{"compound": "O vacancy with 2 H atoms added near the interface between orthorhombic Hf₀.₅Zr₀.₅O₂(100) and amorphous SiO₂", "system": "a-SiO₂ side of interface 1, d = 0.6 Å", "method": "DFT-r2SCAN", "remark": "one site in one model; shallow levels aren't counted; the passivant doesn't stay bonded at the defect; includes a wider rearrangement of the stack", "stable charge state (EF at VBM of orthorhombic Hf₀.₅Zr₀.₅O₂) [e]": 4, "stable charge state with the Fermi level at the CBM of orthorhombic Hf₀.₅Zr₀.₅O₂ [e]": 0.00}
{"compound": "O vacancy near the o-Hf₀.₅Zr₀.₅O₂(100)/a-Al₂O₃ interface", "system": "in orthorhombic Hf₀.₅Zr₀.₅O₂, 2.1 Å from interface 2, at a mixed 1Hf/2Zr coordinated site", "method": "DFT-HSE06", "remark": "one site in one model; shallow levels aren't counted", "stable charge state (EF at VBM of orthorhombic Hf₀.₅Zr₀.₅O₂) [e]": 2, "stable charge state with the Fermi level at the CBM of orthorhombic Hf₀.₅Zr₀.₅O₂ [e]": -2}